{"compound": "Ca2Co6P5", "space_group": "I4/mmm", "system": "(001) slab, top layer P, then 2 Co and P and, on the other side, top layer Ca, then P, 2 Co and P", "method": "r²SCAN", "mean surface energy [J/m²]": 1.06, "mean tensile surface stress averaged over directions [N/m]": 3.1}
{"compound": "BaAl2Si2", "space_group": "Pnma", "system": "(101) slab, top layer Si, then Ba and, on the other side, top layer Al, then Si, Si, Al and Si", "method": "r²SCAN", "mean surface energy [J/m²]": 1.00, "mean tensile surface stress averaged over directions [N/m]": 0.4}
{"compound": "BaMgZn2Al", "space_group": "I-4m2", "system": "(101) slab, top layer Mg, then Zn and, on the other side, top layer Ba, then Al", "method": "r²SCAN", "mean surface energy [J/m²]": 0.83, "mean tensile surface stress averaged over directions [N/m]": 0.3}
{"compound": "Ca2In9Ga", "space_group": "P4/mmm", "system": "(001) slab, top layer Ca, then In and, on the other side, top layer 2 In, then InGa", "method": "r²SCAN", "mean surface energy [J/m²]": 0.48, "mean tensile surface stress averaged over directions [N/m]": 0.8}
{"compound": "filled skutterudite NdFe4Sb12", "system": "(111) slab, top layer a half layer of Fe, then 3 Sb", "method": "r²SCAN", "mean surface energy [J/m²]": 0.87, "mean tensile surface stress averaged over directions [N/m]": 0.4}
{"compound": "Sr3Nb4O12", "space_group": "Im-3", "system": "(110) slab, top layer a half layer of O, then 2 O and Sr2Nb2O2 and, on the other side, top layer a half layer of O, then O", "method": "r²SCAN", "mean surface energy [J/m²]": 1.51, "mean tensile surface stress averaged over directions [N/m]": 0.3}
{"compound": "LaFe4Al8", "space_group": "I4/mmm", "system": "(100) slab, top layer Al, then Al and 4 Fe and, on the other side, top layer LaAl4, then Al", "method": "r²SCAN", "mean surface energy [J/m²]": 1.52, "mean tensile surface stress averaged over directions [N/m]": 1.3}
{"compound": "Cu2ZnGeTe4", "space_group": "I-4", "system": "(001) slab, top layer CuGe, then 2 Te and, on the other side, top layer 2 Te, then CuZn", "method": "r2SCAN+rVV10", "mean surface energy [J/m²]": 0.72, "mean tensile surface stress averaged over directions [N/m]": 0.8}
{"compound": "Cu2HgSiSe2S2", "space_group": "Fmm2", "system": "(113) slab, top layer a half layer of Se, then Cu and, on the other side, top layer a half layer of Se, then Si", "method": "r²SCAN", "mean surface energy [J/m²]": 0.44, "mean tensile surface stress averaged over directions [N/m]": 0.5}
{"compound": "Y14ScIn", "space_group": "P4/mmm", "system": "(100) slab, top layer Y2.5In0.5 (out of Y3In), then 4 Y and, on the other side, top layer Y0.5In0.5 (out of Y3In), then 4 Y", "method": "r²SCAN", "mean surface energy [J/m²]": 1.06, "mean tensile surface stress averaged over directions [N/m]": 0.7}
{"compound": "CdZnTeSe", "space_group": "Cc", "system": "(001) slab, top layer Zn (out of CdZn), then TeSe and, on the other side, top layer Cd (out of CdZn), then TeSe", "method": "r2SCAN+rVV10", "mean surface energy [J/m²]": 0.55, "mean tensile surface stress averaged over directions [N/m]": 0.1}
{"compound": "Ca4InGe4", "space_group": "C2/c", "system": "(100) surface, ending in In over Ca and, on the other side, ending in Ca over Ge", "method": "r²SCAN", "mean surface energy [J/m²]": 0.81, "mean tensile surface stress averaged over directions [N/m]": 0.9}
{"compound": "Ca2Ni12P7", "space_group": "P-6", "system": "(0001) slab, top layer CaNi6P3, then CaNi6P4 and, on the other side, top layer CaNi6P4, then CaNi6P3", "method": "r²SCAN", "mean surface energy [J/m²]": 1.39, "mean tensile surface stress averaged over directions [N/m]": 1.3}
{"compound": "YCu4Au", "space_group": "F-43m", "system": "(111) slab, top layer 3 Cu, then Au and, on the other side, top layer Y, then Cu", "method": "r²SCAN", "mean surface energy [J/m²]": 1.50, "mean tensile surface stress averaged over directions [N/m]": 1.9}
{"compound": "hexagonal ScRuSi", "system": "(11-20) slab, top layer Ru, then 2 Sc and, on the other side, top layer 2 Ru, then 3 Si", "method": "r²SCAN", "mean surface energy [J/m²]": 2.34, "mean tensile surface stress averaged over directions [N/m]": 1.3}
{"compound": "MgInCr4Se8", "space_group": "F-43m", "system": "(110) surface, ending in 2 Se over Cr and, on the other side, ending in MgInCr2Se4 over 2 Se", "method": "r²SCAN", "mean surface energy [J/m²]": 0.69, "mean tensile surface stress averaged over directions [N/m]": 0.3}
{"compound": "WAl12", "space_group": "Im-3", "system": "(211) surface, ending in 2 Al over Al and, on the other side, ending in Al over Al, Al and Al", "method": "r²SCAN", "mean surface energy [J/m²]": 1.39, "mean tensile surface stress averaged over directions [N/m]": 0.7}
{"compound": "Zr2Ir", "space_group": "I4/mcm", "system": "(110) slab, top layer 2 Zr, then Zr and, on the other side, top layer Zr, then 2 Ir", "method": "r²SCAN", "mean surface energy [J/m²]": 1.91, "mean tensile surface stress averaged over directions [N/m]": 1.3}
{"compound": "3R-TaSe2", "system": "(0001) slab, top layer Se, then Ta", "method": "r2SCAN+rVV10", "mean surface energy [J/m²]": 0.19, "cleavage energy [meV/Å²]": 23.4, "mean tensile surface stress averaged over directions [N/m]": 0.0}
{"compound": "LiErGe", "space_group": "P-62m", "system": "(11-21) slab, top layer Li, then Ge and, on the other side, top layer 2 Ge, then 2 Er", "method": "r²SCAN", "mean surface energy [J/m²]": 1.22, "mean tensile surface stress averaged over directions [N/m]": 0.0}
{"compound": "Mg3VO4", "space_group": "Cmmm", "system": "(010) slab, top layer Mg2O2, then MgVO2 and, on the other side, top layer MgVO2, then Mg2O2", "method": "r2SCAN+U", "mean surface energy [J/m²]": 1.15, "empty surface states below conduction bottom [eV]": 1.44, "mean tensile surface stress averaged over directions [N/m]": 3.1}
{"compound": "NdMgPt", "space_group": "P-62m", "system": "(11-20) slab, top layer a half layer of Mg, then 2 Mg and, on the other side, top layer a half layer of Mg, then 2 Nd", "method": "r²SCAN", "mean surface energy [J/m²]": 1.07, "mean tensile surface stress averaged over directions [N/m]": 1.3}
{"compound": "Ba7Pd(BO3)6", "space_group": "R-3", "system": "(10-11) surface, ending in B over O and, on the other side, ending in Ba over 2 O", "method": "r²SCAN", "mean surface energy [J/m²]": 0.76, "filled surface states above valence top [eV]": 0.45, "empty surface states below conduction bottom [eV]": 0.21, "mean tensile surface stress averaged over directions [N/m]": 0.5}
{"compound": "Nb6RuPd", "space_group": "Pm-3", "system": "(100) slab, top layer Nb, then Nb2Ru and, on the other side, top layer Nb2Pd, then Nb", "method": "r²SCAN", "mean surface energy [J/m²]": 2.59, "mean tensile surface stress averaged over directions [N/m]": 2.9}